Crystal & Symmetry & Functional & Interband contribution to ε$_2$ at 3 eV & Interband contribution to ε$_2$ at 5 eV \\
\hline
Nb5Ge3 & I4/mcm & r²SCAN & 16 & 12 \\